First-principles data

1. SrScAs (I4/mmm), (100) face, d_slab = 8.7 Å: r2SCAN+SOC DOS near EF (about ±0.2 eV) 0.973 states/eV per atom